[VASP (PBEsol)] WS2, doped with 10^18 cm⁻³ Nb, grown at 900 °C with anion share 0 (remark: an upper limit): log10 of the compensating charge concentration in cm⁻³ = 12